First-principles data

Within optB88-vdW on rev-vdW-DF2 geometries, an ordered monolayer of the sulfonic acid C6H6O3S (R-SO3H → RSO3* + H*, R = phenyl, H* on a surface anion) on bare GaN(10-10) (4.06 molecules per nm², 2 per cell) (remark: not checked against measurements) is found to have a per-molecule reaction energy ΔEr (from the uncoated surface and gaseous reactant, ΔEr < 0 favorable) of -3.96 eV.

An ordered monolayer of the carboxylic acid C5H10O2 (R-COOH → RCOO* + H*, R = butyl, H* on a surface anion) on bare wurtzite ZnO(10-10) (molecules packed at 3.98 per nm², 2 to a cell) was studied in r²SCAN+rVV10 on rev-vdW-DF2 geometries (remark: not checked against measurements), where its per-molecule reaction energy ΔEr (from the uncoated surface and gaseous reactant, ΔEr < 0 favorable) equals -2.53 eV.

An ordered monolayer of the phosphonic acid C12H11O3P (R-PO(OH)2 → RPO3H* + ½ H2, R = biphenyl-4-yl) on bare (111)-oriented silver surface (molecules packed at 4.63 per nm², 2 to a cell) was studied in BEEF-vdW on rev-vdW-DF2 geometries (remark: not checked against measurements), where its per-molecule reaction energy ΔEr (from the uncoated surface and gaseous reactant, ΔEr < 0 favorable) equals -1.13 eV and its substrate work function before coating equals 4.65 eV.

Within optB88-vdW on rev-vdW-DF2 geometries, an ordered monolayer of the phosphonic acid C12H24F3O3P (R-PO(OH)2 → RPO3H* + ½ H2, R = 12,12,12-trifluorododecyl) on bare (111)-oriented gold surface (molecules packed at 3.92 per nm², 2 to a cell) (remark: not checked against measurements; without the herringbone reconstruction) is found to have a per-molecule reaction energy ΔEr (from the uncoated surface and gaseous reactant, ΔEr < 0 favorable) of -1.91 eV.